First-principles data

unsupported 6-cation-layer HfO2 (101) slab cleaved from the tetragonal P42/nmc phase, indexed on a 3.6 × 3.6 × 5.2 Å cell, with 2 H2O taken up on each face, doped with 1 Ti for Hf per 45 Å² cell, dopants in the outermost cation layer at the face with the lower vacuum level before doping / one-shot HSE06 on r2SCAN+rVV10 orbitals and geometries (remark: not checked against measurements; includes the doped film's leaving its phase; sensitive to the arrangement of H; the k-mesh can miss a band edge) / ionization energy of the face with the higher pre-doping vacuum level: 7.72 eV / ionisation energy at the face with the lower vacuum level before doping: 5.98 eV / electron affinity on the side that had the higher vacuum level in the undoped film: 3.97 eV / EA of the face with the lower vacuum level before doping: 2.23 eV / computed bandgap (counting any surface states): 3.75 eV
vtms adsorbed on Al/Cu-terminated θ-CuAl2(101), vtms: vinyltrimethylsilane, SiC5H12 / optB88-vdW//rev-vdW-DF2 (remark: the same calculation in rev-vdW-DF2 missed its lab check on binding energies) / harmonic Gibbs free energy of adsorption at 10 Pa and 200 °C: 0.38 eV / harmonic Gibbs free energy of adsorption at 10 Pa and 300 °C: 0.66 eV / harmonic Gibbs free energy of adsorption at 10 Pa and 400 °C: 0.94 eV
α-cristobalite SiO2(101) with 4.9 single silanols per nm², etch step (*O)3SiF + HCl(g) + NH3(g) → (*O)2SiClF + *OH + NH3(g) (HCl breaking the Si-O back bond, with NH3 as the proton's relay), 1.63 nm² cell / HSE06-D3(BJ)//r2SCAN+rVV10 with a CCSD(T) cluster correction (remark: not checked against measurements; a better way to the gas may need less; the product is barely a minimum) / E_des of the gaseous product: 0.47 eV
product-side complex in the gas-phase protolytic ligand exchange YCl3 + HI → YCl2I + HCl, spin multiplicity 1 / ωB97X-D3(BJ) / ΔS(298 K, 1 bar) relative to separated reactants: -124.0 J/(mol K) / Hirshfeld group charge Q of the atoms originating from the first reactant: 0.08 e
low-density amorphous structure of InGaZnO4 at 4.75 grams per cubic centimetre, O atom (neighbours Ga at 1.83 Å (which has 4 O), Ga at 1.87 Å (4 O), In at 2.36 Å (6 O)), sample from quench run 8, no defects, structurally rearranged to lower energy, line broadening of 1 eV, absolute energy scale set by the measured peak of ZnO / r2SCAN with a full core hole (remark: such values missed their lab check; a learned potential made the glass) / O K-edge absorption onset at a cross section of 0.25 Mb: 531.78 eV / O K-edge absorption centroid position in the 528–548 eV window: 538.44 eV / O K-edge XANES peak energy (peak 1 of 2): 533.9 eV / O K-edge NEXAFS peak energy (2nd peak out of 2): 540.4 eV
2H-molybdenum(IV) selenide, titanium interstitial, atoms exchanged with reservoirs of the pure elements / rev-vdW-DF2 with HSE06 band edges (remark: a lower state may be missing; not checked against measurements) / midgap formation energy: 1.56 eV / q minimizing the formation energy E_f(q) at EF = Eg/2 above the VBM: 2 e
the aqueous cleavage of the Ge-H bond of GeH2(SiH3)-H (a cluster model of SiGe) by F⁻, 3 further explicit waters, etchant at 1 mol/L, direct path with no adduct / ωB97M-V/SMD//B3LYP-D4 (remark: this method missed its lab check) / electronic energy of the transition state relative to the separated reactants (Ge-F forms, Ge-O forms, Ge-H breaks and H transfer): 124.6 kJ/mol
OH-terminated Si(111) (one OH per top-layer Si), etch step (*Si)3Si(OH) + HF(g) + HF(g) → (*Si)3SiF + HF(g) + H2O(g) (HF replacing OH, with a second HF as the proton's relay), simulation box with 1.15 nm² in-plane area / HSE06-D3(BJ)//r2SCAN+rVV10 (remark: r2SCAN+rVV10 missed its lab check on barriers; a higher saddle may lie on the way) / energy barrier from the adsorbed reactants to the transition state: 1.15 eV / transition-state energy relative to the separated reactants: -0.37 eV / Ea,rev (from adsorbed products): 1.19 eV / overall Ea (max. rise from any state to a later one, incl. desorption): 1.30 eV
the gas-phase protolysis SiHCl(CH3)2 + H2 → SiH2ClCH3 + CH4 / r2SCAN-D4//ωB97X-D3(BJ) (remark: the same calculation in ωB97M-V missed its lab check on activation energies) / enthalpic barrier at 298 K from infinitely separated reactants along the singlet reaction path: 262.7 kJ/mol
gallium-doped diamond (Fd-3m, 1.56% of C sites substituted, 2.8×10²¹ cm⁻³), periodically doped with neutral impurities, r2SCAN cell parameters from before doping / DFT-r2SCAN (remark: not checked against measurements) / computed band gap change due to dopant-induced lattice strain alone: -0.070 eV
N2O* dissociation to N2* + O* on C6H6/Mo(110) with 1.7 C6H6 species/nm², slab area 1.75 × 10⁻¹⁴ cm² per cell / harmonic transition-state theory on optB88-vdW//rev-vdW-DF2 (remark: the same calculation in rev-vdW-DF2 missed its lab check on clean surfaces' barriers) / log10 of the backward rate constant in site⁻¹ s⁻¹ at 300 °C and unit coverages: -15.5 / log10 of the reactive sticking coefficient at 300 °C, neglecting site blocking by the layer: 0.0
PtAl (space group P213), free-standing 0.73 nm thick (100) film, 6 atomic layers, both faces Al/Pt-terminated and cut 0.92 Å above the next Al/Pt layer, with 4.2 Cl atoms/nm² adsorbed in an ordered layer on the top face / DFT-r2SCAN / relaxed interlayer distance between layers 1 and 2 from the top: 0.857 Å / relaxed interlayer distance between layers 2 and 3 from the top: 1.546 Å / relaxed interlayer distance between layers 3 and 4 from the top: 0.871 Å